compound & symmetry & method & bulk elastic modulus [GPa] \\
\hline
Os$_3$Ru$_6$Ti$_7$Sb$_4$ & R-3m & r²SCAN & 208 \\